Calculated properties

[DFT-HSE06] BN in F4̄3m, No. 216, v_N–O_N center, charge +1, spin 1/2, about Cs symmetry, nucleus: B with 4 N at 1.54 to 1.57 Å, 3.92 Å from the atom with the most spin, mean of 2 alike (remark: this charge is never the stable one; in a test radical the isotropic part was over 25% off the all-electron value): smallest-magnitude principal value of the ¹¹B hyperfine tensor = 5.15 MHz, middle ¹¹B hyperfine tensor eigenvalue (ordered by magnitude) = 5.52 MHz, largest-magnitude principal value of A(¹¹B) = 9.31 MHz, core-polarization correction to the ¹¹B Fermi-contact hyperfine coupling = -1.00 MHz
[harmonic transition-state theory on optB88-vdW//rev-vdW-DF2] breakdown of Rh(CH₂CHCH₂)(CO)₂* into Rh(CH₂CHCH₂)(CO)* and CO* on an Rh(111) surface carrying a preadsorbed O layer of 7.9 atoms per nm², 1.01 nm² cell (remark: the same calculation in rev-vdW-DF2 missed its lab check on clean surfaces' barriers; the saddle has no imaginary mode on a rigid slab; the layer rearranges into a higher form than its reference, and a lower one may exist; the search may have missed a lower arrangement of the layer; may be too fast, as any rise to the separated fragments isn't counted): log10 of the reactive sticking coefficient at 300 °C, neglecting site blocking by the layer = 0.0
[ωB97M-V//ωB97X-D3(BJ)] gas-phase PF₃⁺ formation via e⁻ + Cr(CO)₅(PF₃) → Cr(CO)₅ + PF₃⁺ + 2e⁻ (remark: not checked against measurements): 0 K thermochemical threshold energy = 13.05 eV
[DFT-HSE06] m-ZrO₂, Ni_Zr center, charge 0, spin 1, about C1 symmetry, nucleus: Zr with 7 O at 2.05 to 2.28 Å, 3.87 Å from the atom with the most spin (remark: hardly checked against measurements for such a metal; a lower, rearranged state exists; the isotropic part is numerically unsure by about 3 MHz; the isotropic part lacks core polarization): ⁹¹Zr principal hyperfine coupling constant of smallest magnitude = 4.72 MHz, A(⁹¹Zr) principal value (middle in magnitude) = 5.02 MHz, zirconium-91 principal hyperfine coupling (largest in magnitude) = 5.46 MHz
[DFT-r2SCAN] monoclinic Ga₂O₃, Hᵢ–v_Ga center, on the Ga site with 4 O neighbours at a mean 1.84 Å, net spin 1 μB at charge +1 and 2 μB at charge 0, in a metastable form at charge +1 (remark: may be a broken-symmetry spin state; one charge is never the lowest (negative U); the spin is unsure; this method missed its lab check): trap level E_t − E_v (0/+) = 0.15 eV, donor ionization energy (0/+) = 2.87 eV
[r²SCAN+rVV10] ordered Mg₀.₅Zn₀.₅Se in P4̄m2, No. 115, Ir_Zn center, an ordered alloy (remark: the spin is unsure): number of unpaired electrons per defect of charge +2 = 1, number of unpaired electrons per defect of charge +1 = 2, number of unpaired electrons per defect of charge 0 = 3, number of unpaired electrons per defect of charge -1 = 2, Ir local moment for q = +2 (PAW sphere) = 0.48 μB, Ir local moment for q = +1 (PAW sphere) = 1.12 μB
[DD-RSH-CAM] ordered In₀.₇₅Al₀.₂₅As in P4̄3m, No. 215, Gd_Al center, an ordered alloy: nearest-neighbour distance d_NN of Gd (neighbour: As), charge 0 = 2.79 Å, gadolinium displacement from the lattice site in the 0 charge state = 0.04 Å
[r²SCAN+rVV10//rev-vdW-DF2] Al(CH₃CH(CH₂)CH₃)F₂(ads) → AlF₂(ads) + CH₃CH(CH₂)CH₃(ads) on D0₂₃ ZrAl₃(110) (Al-terminated) (remark: this method puts whole depositions too far uphill): ΔE_rxn (species adsorbed separately) = 0.59 eV
[harmonic transition-state theory on r²SCAN+rVV10//rev-vdW-DF2] reaction MoCp(CO)2(NO)* → MoCp(CO)2* + NO* on Mo(111) (remark: the same calculation in rev-vdW-DF2 missed its lab check on barriers; an adsorbate's ring lies on the surface, and has nearly left its metal; it probably has a faster way to split): log10 of the rate constant of the forward reaction in s⁻¹ at 200 °C = 11.2, log10 of the rate constant of the forward reaction in s⁻¹ at 300 °C = 11.5, log10 of the rate constant of the forward reaction in s⁻¹ at 400 °C = 11.7
[r²SCAN+rVV10] adsorbate-free Al(111), W atom (bonded to 6 F, and to Al of the surface) of intact adsorbed WF6, coverage 0.91 per nm² (remark: partly dissociated, with a bond stretched by over 18%; at best metastable, as a reacted form is lower): length of the shortest tungsten–fluorine bond = 1.84 Å, longest W–F bond length = 2.33 Å, r(W_ads–Al_surf) = 2.75 Å, perpendicular height above the outermost heavy atom of the adsorbate-free substrate = 2.6 Å
[rev-vdW-DF2//r²SCAN+rVV10] amorphous SiO₂ with an OH coverage of 4.1 nm⁻², etch step (*O)3Si(OH) + HF(g) + NH3(g) → (*O)2SiF(OH) + *OH + NH3(g) (HF breaking the Si-O back bond, with NH3 as the proton's relay), at a site where one Si atom starts bonded to O at 1.59, O at 1.61, O at 1.64, O at 1.65 Å, 1.45 nm² cell (remark: not checked against measurements; one patch of a glass that a learned potential made; one site of one small amorphous model; the surface is metastable, as it has a lower form): energy change of reaction, separated reactants to products after desorption = -1.23 eV, E_rxn at the best site found, isolated reactants to isolated products = -1.34 eV, energy change from the separated reactants to the products as adsorbed, desorption not included = -2.11 eV, E_des of the gaseous product = 0.87 eV
[DFT-r2SCAN] ZnO in P6₃mc, No. 186, wurtzite structure, under a constant hydrostatic tension of 2 GPa, in tension along [0001], other stresses relaxed, stress and strain counted from the hydrostatic state: minimum phonon frequency over q-points commensurate with a small supercell at a tensile strain of 15% (excluding acoustic modes at Γ, imaginary given as negative) = 2.15 THz